When the (v$_\text{O}$–v$_\text{O}$) defect complex in α-quartz silicon(IV) oxide (q = +2) is calculated with r2SCAN meta-GGA (remark: such values missed their lab check; an unsure alignment), the initial-state shift in O 1s core-electron binding energy (ΔCEBE) from its perfect-crystal value, for a single atom 2.4 Å from the defect center is 1.91 eV, the initial-state shift in O 1s core-electron binding energy (ΔCEBE) from its perfect-crystal value, for a single atom 2.6 Å from the defect center is 1.87 eV, the initial-state shift in O 1s core-electron binding energy (ΔCEBE) from its perfect-crystal value, for a single atom 2.7 Å from the defect center is 1.79 eV, the initial-state shift in O 1s core-electron binding energy (ΔCEBE) from its perfect-crystal value, for a single atom 2.8 Å from the defect center is 2.51 eV, the initial-state shift in O 1s core-electron binding energy (ΔCEBE) from its perfect-crystal value, for a single atom 3.0 Å from the defect center is 2.56 eV and the initial-state shift in O 1s core-electron binding energy (ΔCEBE) from its perfect-crystal value, for a single atom 4.3 Å from the defect center is 3.89 eV.

When a-InGaZnO$_{4}$ (cooled at 270 K/ps) with interstitial O (at a site where it rests at charge 0 as a peroxide ion, with O bonded to In at 2.17 Å, In at 2.23 Å, In at 2.24 Å, and O bonded to Ga at 1.90 Å, In at 2.25 Å) is calculated with HISS (remark: a learned potential made the glass; not checked against measurements, and a related check on crystals missed; a single hole may be bound too weakly; one site in one model; a lower form of another sort isn't counted), the (0/−1) CTL below the CBM is 1.06 eV, the (−1/−2) CTL below the CBM is 1.86 eV, the acceptor ionization energy (0/−1) is 2.26 eV and the (−1/−2) CTL above the VBM is 1.47 eV.